Calculated properties

Compound, Space group, System, Functional, Remark, Highest-frequency Γ mode without LO–TO splitting [cm⁻¹]
AsOF, P-1, at 2 GPa, r²SCAN+D3(BJ), without LO-TO splitting, 709